Crystal	Symmetry	System	Method	Remark	Result
Zn8TiMg3	P3m1	Mg-site Sn (SnMg) (next to 4 Mg and 12 Zn), 1 in 9	r2SCAN+SOC	doubtful: it includes the strain energy of another functional's geometry	substitution energy E_sub 0.80 eV
Zr4CuNi	I422	-	PBEsol	-	V/N 18.0 Å^3/atom
Al2Cu5ZnCa4	Amm2	-	PBEsol	-	longitudinal wave velocity of the polycrystalline aggregate 5.053 km/s; v_t (polycrystal) 2.871 km/s; Debye temperature Θ_D from the average sound velocity 363.5 K
Fe9Se4S4	I4/mmm	-	SevenNet-l3i5 (machine-learned potential)	-	K_0 100 GPa
BaN3Cl	P21/m	-	mBEEF	-	V/N 20.2 Å^3/atom
Nb6PdGa	Pm-3	neutral C interstitial, 32-atom cell	HSEsol	-	density of electronic states g(E) within roughly 0.4 eV on either side of the Fermi level 0.840 states/eV per atom
Au2Ca4Sr	P21/m	-	HSE06	-	calculated band-gap energy 0.00 eV
ordered Hf2.5Zr0.5C2N	P3m1	-	TM	-	density of electronic states g(E) within roughly 0.4 eV on either side of the Fermi level 0.173 states/eV per atom
Cu2AgPS4	Pmn21	Cu-site Pd (PdCu), 25% Pd	LDA	doubtful: the moment doesn't fit the electron count, so bands are partly filled on this k-mesh	net spin magnetization integrated over the cell 0.578 Bohr magnetons; largest on-site spin moment 0.207 Bohr magnetons
Al4Pt3Pd3Ca2	Cmmm	-	vdW-DF2	doubtful: the cell and its end members may not have kept one structure	enthalpy of mixing ΔH_mix from the P6/mmm end members CaPt3Al2 and CaPd3Al2 -11.37 meV atom⁻¹
PdBa2Se	R-3m	neutral Ba vacancy (VBa), 28-atom cell, from the pure elements	PBEsol	-	energy of formation 4.99 eV
In2MgSr2	P4/mbm	-	r²SCAN	-	enthalpy of formation -0.39 eV per atom
FeNbP	Pnma	-	PBEsol	-	density of electronic states g(E) within roughly 0.4 eV on either side of the Fermi level 0.500 states/eV per atom; G_H 151.6 GPa; VRH-averaged elastic modulus E 383.3 GPa; Poisson's ratio (Hill) 0.265; longitudinal wave velocity of the polycrystalline aggregate 7.686 km/s; v_t (polycrystal) 4.348 km/s
ordered Ba1.5Sr0.5VO4	Amm2	-	PET-OMat-S (machine-learned potential)	-	K_0 93 GPa
MoHfSb	I4/mmm	neutral Hf antisite on the Mo site (HfMo), 30-atom cell	r²SCAN	-	average outward movement of the atoms coordinating the defect site 0.056 Å; max. displacement of host atoms 0.146 Å
TiVMoCo	F-43m	(110) surface, 8.4 Å film	HISS	-	calculated band-gap energy 0.00 eV